Computed values

1. corundum-type Mg4Ta2O9 [P-3c1], -2.4% biaxial strain in the (11-20) plane: GGA-PBEsol calculated bandgap energy 4.04 eV
2. rhombohedral Ge3C [R3m]: LDA calculated bandgap energy 0.00 eV
3. LaSc2S4Cl [P4/mmm]: HSE06 calculated bandgap energy 1.52 eV
4. GeSiN2O [P21], +2.4% biaxial strain in the (001) plane: LDA calculated bandgap energy 3.58 eV
5. monoclinic Mg5CdO6 [P2/m]: RPBE calculated bandgap energy 2.81 eV
6. rhombohedral LiBiTiSnO6 [R3], +2.25% uniaxial strain along [11-20], other dimensions held: HSEsol calculated bandgap energy 3.43 eV
7. ScAl2BN4 [Pm]: HSE06 calculated bandgap energy 4.45 eV
8. Zr2InC MAX phase [P63/mmc]: rSCAN calculated bandgap energy 0.00 eV
9. BiSbS3, two-dimensional crystal, -0.8% biaxial strain in its plane: HSE06@PBE calculated bandgap energy 1.47 eV
10. BaCuSb [P63/mmc], at 1 GPa: GGA-PBEsol calculated bandgap energy 0.00 eV
11. trigonal Zn2Ga2Se5 [P-3m1]: PBE+D3 calculated bandgap energy 0.00 eV
12. Pb5SSe2Te2 [R3m]: HSE06 calculated bandgap energy 0.77 eV
13. tetragonal ordered BaZr0.5Hf0.5O3 [P4/mmm]: GW (G₀W₀@PBE) calculated bandgap energy 4.78 eV
14. wurtzite magnesium telluride, +3% uniaxial strain along [1-100]: HSE06@PBE calculated bandgap energy 3.16 eV [observed: unstrained MgTe (β, wurtzite, P63mc): band gap 3.49 eV (direct)]
15. orthorhombic tantalum pentoxide (Ta2O5) [Cmmm], +1% uniaxial strain along [010]: HSE06@PBE calculated bandgap energy 3.98 eV [observed: unstrained Ta2O5 (phase not stated): band gap 4.0 eV (approximate)]
16. monoclinic magnesium metasilicate (MgSiO3) [Cm]: HSE06@PBE calculated bandgap energy 3.61 eV [observed: MgSiO3 (enstatite, Pbca): band gap 8.8 eV (300 K, normal-incidence specular reflectance)]